formula & symmetry & functional & result \\
\hline
Nb2AgTe4 & P3m1 & r2SCAN+rVV10 & density of states within about 0.2 eV of the Fermi level 0.603 states/eV per atom \\
monoclinic AlAsPSc & Cm & DFT-r2SCAN & mean distance from the Sc site to its 4 nearest neighbours 2.682 Å \\